Simulation summary

hybrid DFT (HSE06) run on C2CrMo2N2Ti in P3m1, No. 156, 1 + 1 superlattice finished: maximum spin magnetic moment on a single atom = 0.640 μ_B
r2SCAN+SOC run on Ir3Ru3V2 in R-3m, No. 166, 2 + 2 superlattice (remark: doubtful: it includes the strain energy of another functional's geometry) finished: E_f = -0.34 eV/atom